Calculated properties

We ran LAK on r2SCAN geometries on an O atom (bonded to 2 Ga and 1 Zn; 2.95 Å from the defect) at interstitial H (charge -1; as H on metal; nearest metals In at 1.8 Å, Ga at 3.0 Å, Ga at 3.0 Å, In at 3.0 Å and Zn at 3.1 Å) in amorphous InGaZnO4 of low density (4.75 g/cm³) (remark: such values missed their lab check; a learned potential made the glass; usually not the lowest form at this charge) and found that its quadrupole coupling C_Q of ¹⁷O is 5.66 MHz. When an O atom (bonded to 3 In at 2.07 to 2.15 Å) in amorphous phase of In-Ga-Zn-O with 3:1:2 cation stoichiometry (defect-free, quenched sample 5) is calculated with r2SCAN with semicore states (remark: such values missed their lab check; a learned potential made the glass), the quadrupole coupling C_Q of ¹⁷O is 5.03 MHz. We ran DFT-r2SCAN on an O atom (bonded to 3 Ga; 2.46 Å from the defect) at an O vacancy (charge +2; the missing O was bonded to 3 Ga; nearest metals Ga at 1.7 Å, Ga at 2.1 Å, Ga at 2.2 Å, Ga at 2.4 Å and Ga at 3.2 Å) in amorphous InGaO_x (In/Ga = 1/5) (remark: such values missed their lab check; a learned potential made the glass) and found that its quadrupole coupling C_Q of ¹⁷O is 3.87 MHz and its field-gradient asymmetry η is 0.78. When an O atom (bonded to 1 Ga and 3 Zn; 3.90 Å from the defect) at interstitial H (charge -1; as a hydroxyl; nearest metals Zn at 2.3 Å, Zn at 2.4 Å, In at 2.5 Å, Ga at 2.6 Å and Ga at 2.8 Å) in amorphous phase of In-Ga-Zn-O with 1:1:2 cation stoichiometry is calculated with HSE06 on r2SCAN geometries (remark: such values missed their lab check; a learned potential made the glass; it may ionize in a larger cell; metals trap two of the electrons, and in HSE06 such forms are almost never as stable as charge +1), the quadrupole coupling C_Q of ¹⁷O is -4.04 MHz. We ran DFT-r2SCAN on an O atom (bonded to 2 In, 1 Ga and 1 Zn; 3.38 Å from the defect) at interstitial H (charge -1; as a hydroxyl; nearest metals In at 2.5 Å, In at 2.7 Å, Zn at 2.8 Å, Zn at 2.8 Å and In at 2.9 Å) in amorphous phase of In-Ga-Zn-O with 2:1:1 cation stoichiometry (remark: such values missed their lab check; a learned potential made the glass; the structure isn't a minimum in HSE06; metals trap two of the electrons, and in HSE06 such forms are almost never as stable as charge +1; includes a lasting rearrangement of the glass) and found that its quadrupole coupling C_Q of ¹⁷O is 1.71 MHz and its field-gradient asymmetry η is 0.88. We ran DFT-r2SCAN on an O atom (bonded to 1 In, 1 Ga and 2 Zn; 3.99 Å from the defect) at interstitial H (charge -1; as a hydroxyl; nearest metals Ga at 2.5 Å, In at 2.5 Å, In at 2.6 Å, In at 2.7 Å and Zn at 2.8 Å) in amorphous phase of In-Ga-Zn-O with 1:1:4 cation stoichiometry (remark: such values missed their lab check; a learned potential made the glass; it may ionize in a larger cell; metals trap two of the electrons, and in HSE06 such forms are almost never as stable as charge +1; includes a lasting rearrangement of the glass) and found that its quadrupole coupling C_Q of ¹⁷O is 1.98 MHz and its field-gradient asymmetry η is 0.44. When an O atom (bonded to 1 In, 1 Ga and 2 Zn; 2.86 Å from the defect) at interstitial H (charge -1; as H on metal; nearest metals In at 2.0 Å, In at 2.0 Å, In at 2.3 Å, Zn at 3.0 Å and Zn at 3.0 Å) in amorphous phase of In-Ga-Zn-O with 4:2:3 cation stoichiometry is calculated with LAK on r2SCAN geometries (remark: such values missed their lab check; a learned potential made the glass; usually not the lowest form at this charge; includes a lasting rearrangement of the glass), the quadrupole coupling C_Q of ¹⁷O is 2.64 MHz. When an O atom (bonded to 2 In and 2 Zn at 2.00 to 2.27 Å) in amorphous In-Ga-Zn oxide (In:Ga:Zn = 1:3:6) (defect-free, quenched sample 2) is calculated with DFT-r2SCAN (remark: such values missed their lab check; a learned potential made the glass; the sign means little, as η is near 1), the quadrupole coupling C_Q of ¹⁷O is -1.92 MHz and the field-gradient asymmetry η is 0.99. We ran DFT-r2SCAN on an O atom (bonded to 3 In and 1 Zn; 3.46 Å from the defect) at interstitial H (charge -1; as H on metal; nearest metals In at 1.7 Å, In at 1.9 Å, In at 2.7 Å, In at 2.8 Å and In at 3.4 Å) in amorphous InZnO_x (In/Zn = 1/1) (remark: such values missed their lab check; a learned potential made the glass; usually not the lowest form at this charge) and found that its quadrupole coupling C_Q of ¹⁷O is -1.31 MHz and its field-gradient asymmetry η is 0.57. When an O atom (bonded to 2 In and 2 Zn; 3.49 Å from the defect) at interstitial H (charge -1; as H on metal; nearest metals Zn at 1.6 Å, Zn at 1.8 Å, Zn at 2.3 Å, Zn at 3.1 Å and In at 3.3 Å) in amorphous InZnO_x (In/Zn = 1/2) is calculated with HSE06 on r2SCAN geometries (remark: such values missed their lab check; a learned potential made the glass; usually not the lowest form at this charge; includes a lasting rearrangement of the glass), the quadrupole coupling C_Q of ¹⁷O is -2.60 MHz. When an O atom (bonded to 2 In and 1 Zn at 1.93 to 2.22 Å) in amorphous phase of In-Ga-Zn-O with 1:2:1 cation stoichiometry (defect-free, quenched sample 4) is calculated with LAK on r2SCAN geometries (remark: such values missed their lab check; a learned potential made the glass), the quadrupole coupling C_Q of ¹⁷O is 2.52 MHz. We ran r2SCAN with semicore states on an O atom (bonded to 3 Zn at 1.84 to 1.94 Å) in amorphous Ga-Zn oxide (Ga:Zn = 1:1) (defect-free, quenched sample 1) (remark: such values missed their lab check; a learned potential made the glass) and found that its quadrupole coupling C_Q of ¹⁷O is 4.14 MHz.